DFT results

When trigonal Ba₃SrNb₂O₉ (P-3m1) (under biaxial strain of -2.4% in the (0001) plane) is calculated with HSE06+BSE, the Eb (lowest direct exciton) is 0.703 eV, the energy of the lowest optically active exciton is 4.028 eV and the BSE refractive index at 589 nm is 2.199.
We ran HSE06+BSE on LaHf2NbO8 (I-4) (remark: doubtful) and found that its Eb (lowest direct exciton) is 0.671 eV, its energy of the lowest optically active exciton is 4.483 eV and its BSE refractive index at 589 nm is 2.250.
We ran G0W0+BSE on monoclinic potassium sulfhydrate (KHS) (P2₁/m) and found that its Eb (lowest direct exciton) is 0.727 eV, its energy of the lowest optically active exciton is 5.206 eV and its BSE refractive index at 589 nm is 1.762.
Experimentally, unstrained BN (hBN, P63/mmc) has an exciton binding energy of 149 meV (single crystal, optical absorption and cathodoluminescence). Experimentally, unstrained BN (hexagonal (graphite-like), P63/mmc) has a refractive index of 1.8 (300 K, infrared). We ran G0W0+BSE on h-BN (P63/mmc) (+3.6% shear strain between [11-20] and [0001]) and found that its Eb (lowest direct exciton) is 0.729 eV, its energy of the lowest optically active exciton is 5.710 eV and its BSE refractive index at 589 nm is 2.103.
When elpasolite Cs₂LiLuCl₆ is calculated with HSE06+BSE (remark: doubtful), the Eb (lowest direct exciton) is 1.628 eV, the energy of the lowest optically active exciton is 5.329 eV and the BSE refractive index at 589 nm is 1.841.
When trigonal calcium metatantalate (CaTa₂O₆) (P-31m) is calculated with HSE06+BSE, the Eb (lowest direct exciton) is 1.000 eV, the energy of the lowest optically active exciton is 4.418 eV and the BSE refractive index at 589 nm is 2.232.
When orthorhombic Hf₂N₂S (Immm) is calculated with HSE06+BSE, the Eb (lowest direct exciton) is 0.240 eV, the energy of the lowest optically active exciton is 2.937 eV and the BSE refractive index at 589 nm is 2.857.
We ran HSE06+BSE on SBr (Aea2) (at 6 GPa) and found that its Eb (lowest direct exciton) is 0.396 eV and its energy of the lowest optically active exciton is 2.560 eV.
We ran HSE06+BSE on tetragonal Cs₂H₂S (I4/mmm) (fixed Rb₂H₂S cell) and found that its Eb (lowest direct exciton) is 0.595 eV, its energy of the lowest optically active exciton is 3.310 eV and its BSE refractive index at 589 nm is 2.203.
When KIn2F7 (Cmmm) is calculated with HSE06+BSE, the Eb (lowest direct exciton) is 1.220 eV, the energy of the lowest optically active exciton is 4.972 eV and the BSE refractive index at 589 nm is 1.559.
When tetragonal rubidium tellurate (Rb₂TeO₄) (I-42m) is calculated with HSE06+BSE, the Eb (lowest direct exciton) is 3.199 eV and the energy of the lowest optically active exciton is 2.808 eV.
We ran HSE06+BSE on orthorhombic Sr₂Li₂AsPO₈ (Amm2) and found that its Eb (lowest direct exciton) is 1.499 eV, its energy of the lowest optically active exciton is 4.542 eV and its BSE refractive index at 589 nm is 1.733.